formula  space group  case  method  remark  result
orthorhombic KScCl4  Pbcn  -  hybrid DFT (HSE06)  -  calculated Eg (direct) 5.56 eV; calculated electronic band gap Eg with SOC included 5.54 eV
Cs4RbZn3F12  Im-3m  -  DFT (r2SCAN)  -  total magnetic moment per atom 0.05 μB per atom
monoclinic Tl2In3I5  C2/m  -  r2SCAN+rVV10  -  stiffness coefficient c46 -7.6 GPa
Ra2MnCl6  P21/c  -  r2SCAN+U+rVV10  -  total magnetic moment per atom 0.00 μB per atom
spinel MgRh2O4  Fd-3m  -  DFT (r2SCAN)  -  hull distance 0.0 meV per atom; cohesive energy (E_coh) 4.92 eV/atom; density ρ 6.26 g/cm^3
orthorhombic LiNiIrO4  Imma  -  r2SCAN+U shifted to the HSE06 gap  -  calculated absorption onset relative to the band gap 0.00 eV; energy at which direct absorption first reaches 10 per micrometre 1.28 eV; absorption coefficient at 589 nm from direct transitions 27 per μm; ideal solar cell efficiency for a 0.5 μm thick absorber with direct absorption only 25.3 %
monoclinic V5Se2S2  C2/m  -  DFT (r2SCAN)  -  atomic volume 16.8 Å^3/atom
triclinic YAl2B28  P1  -  hybrid DFT (HSE06)  -  calculated electronic band gap Eg with SOC included 0.40 eV
tetragonal NaAc(CN2)2  I422  -  r2SCAN+SOC  -  valence-band spin splitting 86 meV; CB spin splitting 2 meV; SOC-induced spin-splitting parameter α (conduction band) 0.11 eV Å
BaTeO3  P21/m  -  DFT (r2SCAN)  -  electron effective mass mn* (density of states) 4.4 m_0; effective density of states in the conduction band at 300 K 2.3e+20 cm⁻³; splitting between the lowest and second-lowest conduction bands 1.00 eV; effective mass of holes 1.6 m_0; DOS effective mass m*_DOS (holes) 5.3 m_0; Nv at 300 K 3.1e+20 cm⁻³
orthorhombic Ca3Pt2Au  Cmmm  -  DFT (r2SCAN)  -  intraband plasma frequency 5.10 eV; rms Fermi velocity ⟨v_F²⟩^(1/2) 8.97 ×10⁵ m/s; bulk resistivity × electron mean free path 18.0 ×10⁻¹⁶ Ω m²; ωp,min 5.00 eV; maximum plasma frequency 5.26 eV; ρ0λ along the best axis 15.7 ×10⁻¹⁶ Ω m²
hexagonal SrFe3Ge2  P6_3/mmc  -  DFT (r2SCAN)  -  average net Bader charge per Sr atom 1.35 e; average net Bader charge per Fe atom 0.06 e; average net Bader charge per Ge atom -0.77 e
orthorhombic dichromium pentoxide  Pmmn  -  r2SCAN+U+rVV10  -  Cr–O nearest-neighbor distance 1.55 Å
Ba2Zr6O13  C2/m  -  DFT (r2SCAN)  -  density of states at the Fermi level 0.076 per eV per atom
Sc3Cu4Ge2  P-62m  -  DFT (r2SCAN)  metallic, and in good metals electrons carry most of the heat  B/G 1.80; longitudinal speed of sound 5.65 km s⁻¹; vt 3.20 km s⁻¹; average elastic wave velocity vm 3.56 km s⁻¹; Debye temperature TD 422 K; minimum lattice contribution to the thermal conductivity 1.1 W/(m K)
triclinic ZnNi9O10  P-1  -  r2SCAN+U  -  Nv at 300 K 1.4e+20 cm⁻³; energy offset ΔE to the next same-spin valence band 0.10 eV; absolute energy difference between the majority- and minority-spin VBMs 0.27 eV
Nb-1212 (Sr2GdCu2NbO8)  I4/mcm  -  DFT (r2SCAN)  -  electron effective mass mn* (density of states) 1.7 m_0; effective density of states in the conduction band at 300 K 5.8e+19 cm⁻³; energy separation to the next conduction band of the same spin 0.02 eV; effective mass of holes 0.65 m_0; DOS effective mass m*_DOS (holes) 3.2 m_0; Nv at 300 K 1.5e+20 cm⁻³
orthorhombic KFeCl3  Pnma  -  r2SCAN+U  -  bulk modulus B 26 GPa
triclinic K4NpO5  P-1  237Np Mössbauer spectrum  DFT (r2SCAN)  -  Np isomer shift relative to NpAl2 -56 mm/s
orthorhombic Ca3Au5Ga6  Pmmn  -  DFT (r2SCAN)  -  ρ × λ (worst axis) 35.6 ×10⁻¹⁶ Ω m²
Y2CoRhGa  Imm2  -  DFT (r2SCAN)  -  Rh-site Vzz -9.40 ×10²¹ V/m²; asymmetry parameter of the electric field gradient at Rh 0.91; Ga-site Vzz -7.45 ×10²¹ V/m²; asymmetry parameter of the electric field gradient at Ga 0.92; Ga NQCC (absolute value) 30.8 MHz; frequency of the uppermost Ga NQR line 17.4 MHz
Y2TiIr3Si4  P-4m2  -  DFT (r2SCAN)  -  mean Y Bader volume 14.6 Å^3; mean Ti Bader volume 10.7 Å^3; mean Ir Bader volume 25.6 Å^3; mean Si Bader volume 13.4 Å^3
orthorhombic Rb2NaCoF6  Immm  -  r2SCAN+U shifted to the HSE06 gap  -  energy at which direct absorption first reaches 10 per micrometre 5.28 eV; absorption coefficient at 589 nm from direct transitions 0.00 per μm; ideal solar cell efficiency for a 0.5 μm thick absorber with direct absorption only 0.0 %
orthorhombic sodium metaniobate  Pna2_1  -  r2SCAN+SOC  -  valence-band spin splitting 0.00 meV; CB spin splitting 0.00 meV; SOC-induced spin-splitting parameter α (conduction band) 0.06 eV Å
tetragonal CaAgIn5  P4/mmm  -  DFT (r2SCAN)  -  stiffness coefficient c11 79.8 GPa; stiffness coefficient c12 24.8 GPa; stiffness coefficient c13 39.4 GPa; stiffness coefficient c33 68.4 GPa; stiffness coefficient c44 12.7 GPa; stiffness coefficient c66 16.1 GPa
tetragonal Ba2Sr4Bi3O2  I4/mmm  -  r2SCAN+rVV10  -  calculated band gap 0.00 eV
Li6Ti2O7  P-1  -  DFT (r2SCAN)  -  electron effective mass m* along a direction tilted 5° from the reciprocal axis b* 1.6 m_0; electron effective mass at 5° from the a axis 3.1 m_0; electron effective mass at 3° from the normal to the ab plane 32 m_0
orthorhombic ordered SrGe0.5Si0.5  Amm2  -  DFT (r2SCAN)  -  partial DOS of Sr 4d states at EF per eV and Sr atom 0.31; partial DOS of Ge 4s states at EF per eV and Ge atom 0.025; partial DOS of Ge 4p states at EF per eV and Ge atom 0.14; partial DOS of Si 3p states at EF per eV and Si atom 0.14
AlAsTe  Pca21  -  DFT (r2SCAN)  -  mean Al Bader volume 7.5 Å^3; mean As Bader volume 28.6 Å^3; mean Te Bader volume 33.3 Å^3
tetragonal Mn3Pt12Au  P4/mmm  -  DFT (r2SCAN)  -  largest local spin moment inside an integration sphere 4.09 μ_B
tetragonal V4SbSe8  I-4m2  -  DFT (r2SCAN)  -  occupied Se 4p band center relative to the Fermi level -3.20 eV
rhombohedral LaMo6Se8  R-3  -  DFT (r2SCAN)  -  occupied Se 4p band center relative to the Fermi level -3.51 eV